Calculated properties

trigonal In2AlP2As(11-20) (P3m1), 6.2 Å film by PBE -> surface energy per unit area 0.65 J m-2